First-principles data

* 4H-SiC, (B_Si + Be_Si) complex, 4H polytype, charge 0, spin 1/2, on the hexagonal site of Si and the hexagonal site of Si, about C1 symmetry, nucleus: Si with 4 C at 1.86 to 1.93 Å, 1.86 Å from the atom with the most spin: hybrid DFT (HSE06) (remark: the cell is far too small for this state; the isotropic part lacks core polarization) ²⁹Si Fermi contact term 11.1 MHz, anisotropic ²⁹Si hyperfine constant b (A∥ = a + 2b) -0.94 MHz
* Si-I, (Zn_Si + Liᵢ) complex, charge 0, spin 1/2, about C1 symmetry, nucleus: Si with 4 Si at 2.36 to 2.37 Å, 3.82 Å from the atom with the most spin: hybrid DFT (HSE06) (remark: probably depends on the cell's size; the isotropic part lacks core polarization) ²⁹Si Fermi contact term -10.5 MHz, anisotropic ²⁹Si hyperfine constant b (A∥ = a + 2b) -4.92 MHz